{"compound": "LaVTeO6", "space_group": "P-421m", "method": "HSE06", "theoretical band gap [eV]": 4.14}
{"compound": "BeGa2S4", "space_group": "Pc", "method": "HSE06", "theoretical band gap [eV]": 3.81}